## tetragonal cesium copper gold chloride Cs₂CuAuCl₆ in #139, (100) facet, 3.6 Å film
DFT-HSE06 results
E_vac − E_VBM: 6.43 eV

## scheelite-type ZrGeO₄, (101) facet, 4.4 Å film
DFT (LDA) results
E_vac − E_VBM: 7.12 eV

## hafnium tin selenide Hf₂SnSe₆, isolated sheet
DFT (LDA) results
E_vac − E_VBM: 6.17 eV

## Hg2Zn2S3Te in P3m1, (11-20) surface, 4.0 Å film
r²SCAN+D4 results
E_vac − E_VBM: 5.92 eV